- FeNiB2 [Amm2], -0.75% uniaxial strain along [100]: PBE net moment 0.3 μB/atom
- LaMnZn2 [P4/mmm], spins alternating (110) planes: PBEsol net moment 0.0 μB/atom
- Sr2Cr4O9F2 [C2/m]: r²SCAN net moment 0.5 μB/atom
- L10 NiPd [P4/mmm]: LDA net moment 0.5 μB/atom
- manganese(IV) oxide (MnO2) [P4_2nm]: PBE net moment 0.0 μB/atom
- Ir2NbMoO8 [Pm]: r²SCAN (remark: doubtful) net moment 0.1 μB/atom
- V3Cr12Ni8B6 [Fm-3m]: PBE net moment 0.0 μB/atom
- HfCo4Al8 [I4/mmm]: PBE net moment 0.0 μB/atom
- Ni3Cu4 [C2/m], ε = +1.5% along [010], all other strain components zero: PBE net moment 0.1 μB/atom
- RbCaMn4Sb4 [P4/mmm]: PBE net moment 0.0 μB/atom
- Pb2CoReO6 [I4/m]: PBE net moment 0.2 μB/atom
- NiV2O6 [P-1]: r²SCAN net moment 0.2 μB/atom